Calculated properties

When the dissociative attachment of a free electron to IrF₃Cl (gas phase, products IrF₃⁻ and Cl) is calculated with r2SCAN-D4//ωB97X-D3(BJ) (remark: not checked against measurements; a ground state's spin is unsure), the thermochemical threshold energy at 0 K is 0.58 eV.

We ran ωB97M-V//ωB97X-D3(BJ) on dissociative ionization of gaseous ZnClBr into ZnBr + Cl⁺ + 2 e⁻ by electron impact (remark: not checked against measurements) and found that its thermochemical threshold energy at 0 K is 17.36 eV.

When the dissociative attachment process e + BrF₃ → F⁻ + BrF₂ in the gas phase is calculated with B2GP-PLYP-D3(BJ)//ωB97X-D3(BJ) (remark: not checked against measurements), the thermochemical threshold energy at 0 K is -1.12 eV.

We ran ωB97M-V//ωB97X-D3(BJ) on the gas-phase dissociative ionization e⁻ + ZrCpCl2 → ZrCl2⁺ + Cp + 2 e⁻ (remark: not checked against measurements) and found that its thermochemical threshold energy at 0 K is 12.00 eV.

We ran B2GP-PLYP-D3(BJ)//ωB97X-D3(BJ) on the gas-phase ion-pair formation e⁻ + SnF2(OH) → SnF(OH)⁺ + F⁻ + e⁻ (remark: not checked against measurements) and found that its thermochemical threshold energy at 0 K is 9.53 eV.

When the gas-phase dissociative electron attachment e⁻ + [AlMe2Cl]2 → AlMe2Cl⁻ + AlMe2Cl is calculated with PBE0-D3(BJ)//ωB97X-D3(BJ) (remark: not checked against measurements), the thermochemical threshold energy at 0 K is 0.95 eV.

When the gas-phase dissociative electron attachment e⁻ + nHexNH2 → NH2CH2CH2CH2CH2⁻ + C2H5 (parent molecule: hexylamine) is calculated with PBE0-D3(BJ)//ωB97X-D3(BJ) (remark: not checked against measurements), the thermochemical threshold energy at 0 K is 3.47 eV.

We ran ωB97M-V//ωB97X-D3(BJ) on dissociative ionization of gaseous CH₂FCH₂ into C₂H₄ + F⁺ + 2 e⁻ by electron impact (parent molecule: 2-fluoroethyl radical) (remark: not checked against measurements) and found that its thermochemical threshold energy at 0 K is 19.45 eV.